| formula | space group | system | method | remark | eigenvalue of A(²⁹Si) closest to zero [MHz] | ²⁹Si hyperfine parameter A2 (principal values ordered by magnitude) [MHz] | largest-magnitude principal value of the ²⁹Si hyperfine tensor [MHz] |
|---|---|---|---|---|---|---|---|
| diamond cubic Si | Fd-3m | C on Si's site next to Zn on Si's site, charge -1, spin 1/2, about Cs symmetry, nucleus: Si with 4 Si at 2.35 to 2.36 Å, 3.88 Å from the atom with the most spin, mean of 2 alike | HSE06 | the isotropic part lacks core polarization | -5.85 | -6.02 | -13.9 |
| 4H-SiC | P6₃mc, No. 186 | Vac(Si)-P(Si) complex, 4H polytype, charge -1, spin 1, on the hexagonal site of Si and the quasi-cubic site of Si, about Cs symmetry, nucleus: Si with 4 C at 1.82 to 1.92 Å, 3.68 Å from the atom with the most spin | HSE06 | the isotropic part lacks core polarization | 10.7 | 10.8 | 11.0 |
| α-quartz SiO₂ | - | Cr(Si) center, charge 0, spin 1, about C2 symmetry, nucleus: Si with 4 O at 1.61 to 1.62 Å, 3.13 Å from the atom with the most spin, mean of 2 alike, the higher in isotropic coupling's size of 2 such | HSE06 | the isotropic part lacks core polarization | -3.72 | -4.34 | -6.43 |
| beta-Si3N4 | P63/m | Zr on Si's site, charge -1, spin 1/2, about Cs symmetry, nucleus: Si with 4 N at 1.67 to 1.74 Å, 3.25 Å from the atom with the most spin | HSE06 | the isotropic part lacks core polarization | -19.3 | -19.4 | -23.5 |